DFT results

- barium strontium silver germanide BaSrAgGe (space group F-43m, no. 216): r²SCAN interband ε2 (3 eV) 7.6, interband ε2 (5 eV) 5.3
- RbReO3S (space group P21/c, no. 14): r2SCAN shifted to the HSE06 gap refractive index at long wavelengths 1.96, electronic permittivity 3.84, refractive index at 589 nm 2.04, birefringence at long wavelengths 0.229, birefringence at 589 nm 0.297, Abbe number 15
- Hf3TeCl7 (space group Cm, no. 8): r2SCAN+rVV10 shifted to the HSE06 gap refractive index at 589 nm (along b) 2.38, refractive index at 589 nm (at 23° from c) 2.53, refractive index at 589 nm (at 27° from a) 2.58
- intermetallic FeNi14Zn (space group Amm2, no. 38): r²SCAN site moments (Fe) 3.07 μB, site moments (Zn) -0.04 μB
- calcium bismuth fluoride CaBi2F12 (space group P-1, no. 2): r2SCAN+rVV10 shifted to the HSE06 gap onset of direct absorption at 1 per μm 5.03 eV, computed onset above band gap 0.03 eV, onset of direct absorption at 10 per μm 5.30 eV, direct absorption at 589 nm 0.00 per μm, efficiency of an ideal solar cell 0.5 μm thick by direct absorption 0.0 %
- strontium rhodium zirconium oxide Sr4Rh2ZrO9 (space group P321, no. 150): r²SCAN distance to the next valence band 0.00 eV
- thallium uranium selenide Tl5USe5 (space group C2/m, no. 12): HSE06 computed least direct gap 1.57 eV
- potassium cadmium palladium fluoride K2CdPdF6 (space group Fm-3m, no. 225): r²SCAN nearest neighbours (Pd–F) 2.15 Å, nearest neighbours (Cd–F) 2.19 Å, nearest neighbours (K–F) 3.07 Å